DFT results

| Formula | Symmetry | System | Functional | Remark | Result |
|---|---|---|---|---|---|
| Co | P63/mmc | cleavage through a sheet of interstitial B in the (0001) plane, 4.78 B per nm² or 1 per 4 primitive cells of the plane, neutral cell, cut between atomic planes 1.98 Å apart | DFT-PBEsol | - | rigid decohesion energy at an opening of 2.2 Å 5.022 J m⁻²; unrelaxed cleavage energy at full separation 5.366 J m⁻² |
| Cu | Fm-3m | brittle cleavage along a (100) sheet of Si solutes occupying Cu lattice sites, 3.92 Si per nm² or 1 per 4 primitive cells of the plane, neutral cell, cut between atomic planes 1.79 Å apart | DFT-r2SCAN | - | rigid decohesion energy at an opening of 0.25 Å 0.279 J m⁻²; rigid decohesion energy at an opening of 0.45 Å 0.694 J m⁻²; rigid decohesion energy at an opening of 0.55 Å 0.921 J m⁻²; rigid decohesion energy at an opening of 0.65 Å 1.149 J m⁻²; rigid decohesion energy at an opening of 0.9 Å 1.675 J m⁻²; rigid decohesion energy at an opening of 1.4 Å 2.447 J m⁻² |
| Al2O3 | R-3c | (01-12) cleavage through a layer of interstitial H, corundum-type structure, 2.05 H per nm² or 1 per 2 primitive cells of the plane, neutral cell, cut between atomic planes 1.35 Å apart, with O outermost on both sides | DFT-r2SCAN | - | rigid decohesion energy at an opening of 0.25 Å 0.562 J m⁻²; rigid decohesion energy at an opening of 0.4 Å 1.143 J m⁻²; rigid decohesion energy at an opening of 0.45 Å 1.343 J m⁻²; rigid decohesion energy at an opening of 0.65 Å 2.100 J m⁻²; rigid decohesion energy at an opening of 0.9 Å 2.872 J m⁻²; rigid decohesion energy at an opening of 1.4 Å 3.817 J m⁻² |
| TaN | P-6m2 | cleavage through a sheet of Ru on Ta sites in the (10-10) plane, WC-type structure, 2.95 Ru per nm² or 1 per 4 primitive cells of the plane, neutral cell, cut between atomic planes 1.70 Å apart, with N outermost on one side and Ta on the other | DFT-r2SCAN | r2SCAN probably overstates the clean faces' magnetism | rigid decohesion energy at an opening of 0.25 Å 0.618 J m⁻²; rigid decohesion energy at an opening of 0.45 Å 1.574 J m⁻²; rigid decohesion energy at an opening of 0.65 Å 2.562 J m⁻²; rigid decohesion energy at an opening of 0.9 Å 3.608 J m⁻²; rigid decohesion energy at an opening of 1.4 Å 4.839 J m⁻²; rigid decohesion energy at an opening of 2.2 Å 5.342 J m⁻² |
| MoC | P-6m2 | (0001) cleavage, WC-type structure, cut between atomic planes 1.41 Å apart, with Mo outermost on one side and C on the other | DFT-r2SCAN | - | rigid decohesion energy at an opening of 1.05 Å 7.372 J m⁻²; rigid decohesion energy at an opening of 1.4 Å 9.198 J m⁻²; rigid decohesion energy at an opening of 1.9 Å 10.566 J m⁻²; rigid decohesion energy at an opening of 2.6 Å 11.280 J m⁻²; rigid decohesion energy at an opening of 3.6 Å 11.542 J m⁻²; unrelaxed cleavage energy at full separation 11.637 J m⁻² |
| GaN | P6_3mc | (10-10) cleavage through a layer of interstitial H, wurtzite structure, 3.02 H per nm² or 1 per 2 primitive cells of the plane, neutral cell, cut between atomic planes 1.84 Å apart, with Ga and N outermost on both sides | DFT-r2SCAN | - | unrelaxed cleavage energy at full separation 3.163 J m⁻² |
| VSi2 | P6_222 | (0001) cleavage, C40 structure, cut between atomic planes 2.11 Å apart, with V and Si outermost on both sides | DFT-r2SCAN | r2SCAN probably overstates the clean faces' magnetism | rigid decohesion energy at an opening of 1.05 Å 3.114 J m⁻²; rigid decohesion energy at an opening of 1.4 Å 3.613 J m⁻²; rigid decohesion energy at an opening of 1.9 Å 3.919 J m⁻²; rigid decohesion energy at an opening of 2.6 Å 4.100 J m⁻²; rigid decohesion energy at an opening of 3.6 Å 4.206 J m⁻²; unrelaxed cleavage energy at full separation 4.261 J m⁻² |
| ScN | Fm-3m | cleavage on the (100) plane, cut between atomic planes 2.25 Å apart, with Sc and N outermost on both sides | DFT-r2SCAN | - | rigid decohesion energy at an opening of 1.4 Å 2.187 J m⁻²; rigid decohesion energy at an opening of 1.9 Å 2.486 J m⁻²; rigid decohesion energy at an opening of 2.6 Å 2.665 J m⁻²; rigid decohesion energy at an opening of 3.6 Å 2.742 J m⁻²; unrelaxed cleavage energy at full separation 2.763 J m⁻² |
| TiN | Fm-3m | (100) cleavage through a layer of interstitial C, 2.79 C per nm² or 1 per 4 primitive cells of the plane, neutral cell, cut between atomic planes 2.12 Å apart, with Ti and N outermost on both sides | DFT-r2SCAN | - | rigid decohesion energy at an opening of 2.2 Å 2.614 J m⁻²; unrelaxed cleavage energy at full separation 2.813 J m⁻² |